Simulation summary

LaPd4Ge2 [P42/mnm], (001) surface, 3.9 Å film by DFT-HSE06 (remark: doubtful: it includes the strain energy of another functional's geometry) => γ_surf 1.34 J/m^2
Ca₂Rh₆B [Fm3̄m], (111) surface, 9.3 Å film by BEEF-vdW (remark: doubtful: it includes the strain energy of another functional's geometry) => γ_surf 1.43 J/m^2
Ba3CaMg [Cmcm], (001) surface, 9.3 Å film by PET-MAD-S 1.6 (machine-learned potential) => γ_surf 0.35 J/m^2
Rb2MgClBr3 [Immm], (100) surface, 12.5 Å film by DFT-PBEsol => γ_surf 0.19 J/m^2
Fe₂Co₃Pt₅ [P4/mmm], (110) surface, 7.6 Å film by DFT-r2SCAN => γ_surf 2.20 J/m^2
Hf₅Mn₄Ru [P4/mmm], (110) surface, 6.7 Å film by MACE-MPA-0 (machine-learned potential) => γ_surf 2.00 J/m^2
ZrZn₃ [P6₃/mmc], (0001) surface, 4.3 Å film by DFT-PBEsol => γ_surf 1.52 J/m^2
YNi4Sb2 [P42/mnm], (100) surface, 11.1 Å film by DFT-r2SCAN => γ_surf 1.19 J/m^2
Sc₂RuIr [Fm3̄m], (110) surface, 6.7 Å film by DFT-HSE06 (remark: doubtful: it includes the strain energy of another functional's geometry) => γ_surf 2.37 J/m^2
Ta₃Au₂ [I4/mmm], (001) surface, 7.6 Å film by DFT-PBEsol => γ_surf 1.94 J/m^2
Sr2Pd2Bi3 [C2/m], (100) surface, 15.9 Å film by PET-MAD-S 1.6 (machine-learned potential) => γ_surf 0.44 J/m^2
Pd₅AgSn₃ [P6₃/mcm], (112̄0) surface, 7.9 Å film by DFT-r2SCAN => γ_surf 1.16 J/m^2
Ir₂Sn₃ [C2/c], (010) surface, 9.0 Å film by DFT-HSE06 (remark: doubtful: it includes the strain energy of another functional's geometry) => γ_surf 1.11 J/m^2
Ta₂NbSi₂ [P4/mbm], (100) surface, 13.4 Å film by MS-B86bl (remark: doubtful: it includes the strain energy of another functional's geometry) => γ_surf 2.50 J/m^2
VW₃Cr₄ [P4/mmm], (110) surface, 10.5 Å film by SevenNet-l3i5 (machine-learned potential) => γ_surf 3.50 J/m^2
LaScZn₂ [P4/mmm], (110) surface, 4.9 Å film by PET-OMAD-S (machine-learned potential) => γ_surf 0.95 J/m^2